Simulation summary

compound	space group	system	functional	remark	result
InZrSc2	P4/mmm	-1% biaxial strain in the (001) plane	r2SCAN	-	strain along the (001) plane normal 1.487 %
PdNiGa	P4/nmm	-	BEEF-vdW	-	enthalpy of formation -0.44 eV atom⁻¹
Na3LiSr2Se4	Cm	-	r2SCAN+rVV10	-	hole conductivity effective mass (directional harmonic mean) 0.713 mₑ; Li2SrSe2–Na2SrSe2 mixing energy (P-3m1 endmembers as reference) 15.14 meV atom⁻¹
Cd3CaO4	Pmmm	-	r2SCAN	doubtful	hole conductivity effective mass (directional harmonic mean) 0.783 mₑ
TiCu2Au2S4	I-42m	-	v2-sregTM	-	hole conductivity effective mass (directional harmonic mean) 1.013 mₑ
SnPb2MgS4	P2/m	-	PBEsol	-	elastic Debye temperature θ_D 264.9 K
TaFeCoPb	F-43m	-	PBEsol	-	lowest ω_opt(Γ) (< 0 if imaginary) 126.5 cm-1
stannite CdCu2SiTe4	I-42m	-	HSE06	-	calculated bandgap 1.28 eV